Simulation summary

Formula	Symmetry	Method	Result
tantalum vanadium antimonide (Ta3V3Sb2)	R32	DFT (r2SCAN)	interband part of Im ε(ω) at a photon energy of 0.5 eV 79; interband part of Im ε(ω) at a photon energy of 0.75 eV 50; interband part of Im ε(ω) at a photon energy of 1 eV 37; interband part of Im ε(ω) at a photon energy of 1.25 eV 36; interband part of Im ε(ω) at a photon energy of 1.5 eV 35; interband part of Im ε(ω) at a photon energy of 2 eV 30
Y-Cu-Ga compound Y3Cu2Ga4	C2/m	DFT (r2SCAN)	interband part of Im ε(ω) at a photon energy of 3 eV 9.9; interband part of Im ε(ω) at a photon energy of 5 eV 9.7
Mg-Mn compound Mg8Mn	I4/mmm	DFT (r2SCAN)	interband part of Im ε(ω) at a photon energy of 3 eV 4.0; interband part of Im ε(ω) at a photon energy of 5 eV 0.92
holmium cobalt carbide (HoCoC2)	Amm2	DFT (r2SCAN)	interband part of Im ε(ω) at a photon energy of 3 eV 12; interband part of Im ε(ω) at a photon energy of 5 eV 5.6
strontium palladium silicide (SrPd11Si)	C2/m	DFT (r2SCAN)	interband part of Im ε(ω) at a photon energy of 0.5 eV 94; interband part of Im ε(ω) at a photon energy of 0.75 eV 58; interband part of Im ε(ω) at a photon energy of 1 eV 39; interband part of Im ε(ω) at a photon energy of 1.25 eV 31; interband part of Im ε(ω) at a photon energy of 1.5 eV 25; interband part of Im ε(ω) at a photon energy of 2 eV 19
Sr-Ir-Cu-Ga compound Sr2IrCuGa4	Amm2	DFT (r2SCAN)	interband part of Im ε(ω) at a photon energy of 0.5 eV 64; interband part of Im ε(ω) at a photon energy of 0.75 eV 57; interband part of Im ε(ω) at a photon energy of 1 eV 34; interband part of Im ε(ω) at a photon energy of 1.25 eV 25; interband part of Im ε(ω) at a photon energy of 1.5 eV 20; interband part of Im ε(ω) at a photon energy of 2 eV 11
TiRhIr	P63/mmc	DFT (r2SCAN)	interband part of Im ε(ω) at a photon energy of 3 eV 38; interband part of Im ε(ω) at a photon energy of 5 eV 10
Sr-Rh-Zn compound SrRh2Zn3	Cmcm	DFT (r2SCAN)	interband part of Im ε(ω) at a photon energy of 3 eV 8.0; interband part of Im ε(ω) at a photon energy of 5 eV 5.3
Ca-La-Ag compound Ca2LaAg2	P4/mbm	DFT (r2SCAN)	interband part of Im ε(ω) at a photon energy of 0.5 eV 68; interband part of Im ε(ω) at a photon energy of 0.75 eV 43; interband part of Im ε(ω) at a photon energy of 1 eV 38; interband part of Im ε(ω) at a photon energy of 1.25 eV 24; interband part of Im ε(ω) at a photon energy of 1.5 eV 17; interband part of Im ε(ω) at a photon energy of 2 eV 13
Sc8CP3S4	R-3m	DFT (r2SCAN)	interband part of Im ε(ω) at a photon energy of 0.5 eV 7.1; interband part of Im ε(ω) at a photon energy of 0.75 eV 3.5; interband part of Im ε(ω) at a photon energy of 1 eV 2.8; interband part of Im ε(ω) at a photon energy of 1.25 eV 2.0; interband part of Im ε(ω) at a photon energy of 1.5 eV 1.8; interband part of Im ε(ω) at a photon energy of 2 eV 5.2
Y-Mg compound Y6Mg23	Fm-3m	DFT (r2SCAN)	interband part of Im ε(ω) at a photon energy of 0.5 eV 108; interband part of Im ε(ω) at a photon energy of 0.75 eV 90; interband part of Im ε(ω) at a photon energy of 1 eV 58; interband part of Im ε(ω) at a photon energy of 1.25 eV 40; interband part of Im ε(ω) at a photon energy of 1.5 eV 27; interband part of Im ε(ω) at a photon energy of 2 eV 21
La6YMg5	Cmmm	DFT (r2SCAN)	interband part of Im ε(ω) at a photon energy of 3 eV 9.2; interband part of Im ε(ω) at a photon energy of 5 eV 3.6
SnMo6Se8 Chevrel phase	-	DFT (r2SCAN)	interband part of Im ε(ω) at a photon energy of 0.5 eV 9.8; interband part of Im ε(ω) at a photon energy of 0.75 eV 9.8; interband part of Im ε(ω) at a photon energy of 1 eV 5.0; interband part of Im ε(ω) at a photon energy of 1.25 eV 4.5; interband part of Im ε(ω) at a photon energy of 1.5 eV 12; interband part of Im ε(ω) at a photon energy of 2 eV 12
Ca2La3Ru	Immm	DFT (r2SCAN)	interband part of Im ε(ω) at a photon energy of 3 eV 9.3; interband part of Im ε(ω) at a photon energy of 5 eV 3.6
WCoB	P21/m	DFT (r2SCAN)	interband part of Im ε(ω) at a photon energy of 0.5 eV 55; interband part of Im ε(ω) at a photon energy of 0.75 eV 41; interband part of Im ε(ω) at a photon energy of 1 eV 38; interband part of Im ε(ω) at a photon energy of 1.25 eV 35; interband part of Im ε(ω) at a photon energy of 1.5 eV 39; interband part of Im ε(ω) at a photon energy of 2 eV 33
calcium hafnium niobium nitride (Ca2HfNbN4)	P2/m	DFT (r2SCAN)	interband part of Im ε(ω) at a photon energy of 3 eV 7.9; interband part of Im ε(ω) at a photon energy of 5 eV 3.4